Calculated properties

- ordered Ga0.25Al0.75N (Cm, No. 8), (10-1) facet, top layer Al2N2, then GaAlN2, from the bulk band edges: HSE06 electron affinity χ 1.69 eV
- GeMg2P4Sn (I-4, No. 82), Mg-on-Sn antisite: r2SCAN with HSE06 band edges number of unpaired electrons in the -1 charge state 1, number of unpaired electrons in the -2 charge state 0.00
- anatase titania (I41/amd, No. 141), diffusion of interstitial Sn, +4 charge state: HSE06 (remark: In r2SCAN a form with the displaced host atom further from the guest, or the host further rearranged, lies up to 0.2 eV below the lowest compact form) 3D migration barrier 1.61 eV
- Ag4CdSi2S7 (Cc), interstitial H: r2SCAN with HSE06 band edges trap level E_t − E_v (+1/-1) 1.31 eV, trap depth E_c − E_t (+1/-1) 1.07 eV
- C2CsO6Sm (C2/c, No. 15), Cl at the O position, site 8f at 0.09 0.38 0.1, in the growth that favours it most: r2SCAN with HSE06 band edges formation energy at the VBM for charge state +1 -0.06 eV, formation energy at the VBM for charge state 0 3.29 eV, formation energy at the VBM for charge state -1 6.98 eV
- Ag2GeSe4Zn (I-4, No. 82), F at the Se position: r2SCAN with HSE06 band edges trap level E_t − E_v (+1/-1) 0.95 eV, trap depth E_c − E_t (+1/-1) 0.31 eV
- Ga3N3OZn (P1, No. 1), vacancy on the O sublattice, site 1a at 0.48 0.48 0.7: HSE06 (remark: further charges may be stable) trap level E_t − E_v (+2/0) 0.94 eV, trap depth E_c − E_t (+2/0) 1.68 eV
- As4Ca3 (Fdd2, No. 43), (101) facet, top layer As, then As and Ca and, on the other side, top layer As, then As and 2 Ca: r2SCAN+rVV10 average surface energy 0.78 J/m2, mean direction-averaged surface stress (tensile positive) 0.4 N/m